Computed values

| crystal | space group | case | functional | result |
|---|---|---|---|---|
| Ba$_{4}$BiAsSb$_{2}$O$_{12}$ | I4/mmm, no. 139 | uniaxial strain ε = +1% along [001] | PET-MAD-S 1.6 (machine-learned potential) | E(ε) − E(0) 0.664 meV per atom; uniaxial normal stress (compression negative) 1.382 GPa |
| tungsten sulfide (WS$_{2}$) | - | sheet, biaxial strain ε$_{∥}$ = +2% | WC | E(ε) − E(0) 12.59 meV per atom; average in-plane stress σ$_{2D}$ (+ tensile, − compressive) 3.405 N/m |
| SrAgAs | P63/mmc | -2.4% uniaxial strain along [1-100] | DFT-LDA | E(ε) − E(0) 5.248 meV per atom; uniaxial normal stress (compression negative) -3.001 GPa |
| B20 RuSi | - | (001) in-plane biaxial strain of +3% | PET-MAD-S 1.6 (machine-learned potential) | E(ε) − E(0) 14.97 meV per atom; ⟨σ$_{∥}$⟩ (tension positive) 6.128 GPa |